Fe10Ga5Sn (Immm)
functional: r2SCAN
remark: doubtful: it includes the strain energy of another functional's geometry
Fe5Ga3–Fe5Sn3 mixing energy (Cmmm endmembers as reference): 18.12 meV per atom